{"formula": "tetragonal Ti4TaAl5", "sg": "P4/mmm", "case": "-0.8% biaxial strain in the (001) plane", "xc": "DFT (r2SCAN)", "density of states within about 0.2 eV of the Fermi level [states/eV per atom]": 0.710, "energy relative to the unstrained cell [meV/atom]": 1.504, "mean in-plane stress, positive in tension [GPa]": -1.781}
{"formula": "ScMnPt2", "sg": "P4/mmm", "case": "-3.6% biaxial strain in the (001) plane", "xc": "WC", "density of states within about 0.2 eV of the Fermi level [states/eV per atom]": 0.514, "mean Fermi velocity [10⁵ m/s]": 4.120, "spin polarisation near the Fermi level [%]": -58.29, "largest spin moment on one atom [μB]": 3.337, "magnetocrystalline anisotropy per volume (positive for an easy axis) [MJ/m³]": 5.561, "orbital moment of the most magnetic element [μB]": 0.054}
{"formula": "hexagonal YAgSn", "sg": "P63mc", "case": "+3.6% biaxial strain in the (0001) plane, other dimensions held", "xc": "WC", "density of states within about 0.2 eV of the Fermi level [states/eV per atom]": 0.180}
{"formula": "tetragonal BaMgCu", "sg": "P4/nmm", "case": "on the lattice of BaMgAu", "xc": "r²SCAN+rVV10", "density of states within about 0.2 eV of the Fermi level [states/eV per atom]": 0.766}
{"formula": "monoclinic Pt2Cu3Au3", "sg": "P2/m", "case": "P2/m order with 53% unlike pairs", "xc": "DFT (r2SCAN)", "density of states within about 0.2 eV of the Fermi level [states/eV per atom]": 0.378, "energy relative to the P2/m order with 67% unlike pairs [meV/atom]": 48.03}
{"formula": "trigonal Pd2AuTe6", "sg": "P-31m", "case": "+2.4% biaxial strain in the (0001) plane", "xc": "r²SCAN+rVV10", "density of states within about 0.2 eV of the Fermi level [states/eV per atom]": 0.507, "energy relative to the unstrained cell [meV/atom]": 10.03, "mean in-plane stress, positive in tension [GPa]": 2.683}
{"formula": "orthorhombic ZrNb3AlN5", "sg": "Imm2", "case": "on the lattice of ZrNb3CrN5", "xc": "DFT (r2SCAN)", "density of states within about 0.2 eV of the Fermi level [states/eV per atom]": 0.430}
{"formula": "monoclinic ZrTi3Si3Ge", "sg": "Pm", "case": "+3.6% shear strain between [100] and [010]", "xc": "vdW-DF3-opt1", "density of states within about 0.2 eV of the Fermi level [states/eV per atom]": 0.397}
{"formula": "tetragonal WGe2", "sg": "I4/mmm", "xc": "SCAN+rVV10", "density of states within about 0.2 eV of the Fermi level [states/eV per atom]": 0.188, "mean Fermi velocity [10⁵ m/s]": 4.741}
{"formula": "tetragonal MnCr3Co", "sg": "I4mm", "xc": "DFT (r2SCAN)", "remark": "doubtful", "density of states within about 0.2 eV of the Fermi level [states/eV per atom]": 0.689, "spin polarisation near the Fermi level [%]": -14.42, "largest spin moment on one atom [μB]": 3.389}
{"formula": "Sr2Pd3CuBi4", "sg": "P-4m2", "case": "-1.6% uniaxial strain along [100]", "xc": "DFT (r2SCAN)", "density of states within about 0.2 eV of the Fermi level [states/eV per atom]": 0.430, "uniaxial stress, positive in tension [GPa]": -0.491}
{"formula": "hexagonal Zr3C", "sg": "P6322", "xc": "DFT (r2SCAN)", "remark": "doubtful: the average over energy may be far from the value at the Fermi level itself, and can even change the other way", "density of states within about 0.2 eV of the Fermi level [states/eV per atom]": 0.833}